Simulation summary

- wolframite-type GaNbO4: MACE-MPA-0 (machine-learned potential) formation energy per atom -2.4 eV/atom
- Tl2SiSe3 in P-1, #2, substitutional I impurity at the Se site (site 3 of 3), x_I = 5.56%: RS-DDH calculated gap between the highest occupied and lowest unoccupied levels 1.247 eV, total spin magnetic moment of the cell 1 μ_B, maximum site-projected spin moment 0.208 μ_B
- CaMgP2Se6, neutral Mg-on-P antisite in a sheet, 30-atom cell: HISS (remark: doubtful) electron affinity 5.9 eV
- Ca2Sn2TeSeO12 in C2, #5: r²SCAN mean Te–neighbor distance (6 nearest neighbors) 1.930 angstrom, mean Se–neighbor distance (6 nearest neighbors) 1.819 angstrom